Calculated properties

[r2SCAN+rVV10] substitutional Al on the W site next to S vacancy in freestanding 2H-WS2 monolayer (remark: not checked against measurements): complex binding energy (energy released on pairing) for neutral defects = 1.22 eV